crystal; symmetry; system; method; result
Ag1 Ga1 Zr4; I422, #97; -2.4% uniaxial strain along [100], other dimensions held; r2SCAN+SOC; electronic density of states near the Fermi level (within about 0.2 eV) 1.011 states/eV per atom
ordered In0.25Ga0.75As0.25Sb0.75; R3m, #160; -; DFT-r2SCAN; electronic density of states near the Fermi level (within about 0.2 eV) 0.042 states/eV per atom
ZrTaRu; I4mm; -; SOGGA; "electronic density of states near the Fermi level (within about 0.2 eV) 0.393 states/eV per atom; avg. Fermi velocity v_F 5.751 10⁵ m/s"
S1 Se3 Ta1 W1; Pm, #6; -0.75% biaxial strain in the (001) plane; r2SCAN+D3(BJ); "electronic density of states near the Fermi level (within about 0.2 eV) 0.472 states/eV per atom; E_strain 1.765 meV/atom; average in-plane stress (tensile positive) -1.822 GPa"